Computed values

TiF4 + TiCl4 → TiClF3 + TiCl3F (gas-phase ligand exchange) by ωB97X-D3(BJ) => Ti–F bond distance (reacting bond, first reactant) 1.74 Å, BO_Mayer(Ti–F) of the reacting bond in reactant 1 0.98, q(Ti) (Hirshfeld, reactant 1) 0.84 e, d(Ti–Cl) of the reacting bond in the second reactant 2.16 Å, Mayer bond order (MBO) of the reactive Ti–Cl bond in the second reactant 1.20, Hirshfeld partial charge on the Ti atom of the second reactant 0.42 e
gas-phase protolysis TiCpCl2F + HF → TiCpClF2 + HCl by ωB97X-D3(BJ) => d(Ti–F) of the new bond in the first product 1.77 Å, Mayer's bond order for the new titanium-fluorine bond in the first-listed product 0.97, Hirshfeld atomic charge of titanium in product 1 0.51 e, H–Cl internuclear separation for the new bond in the second-listed product 1.28 Å, H–Cl Mayer bond order in the second product (new bond) 0.99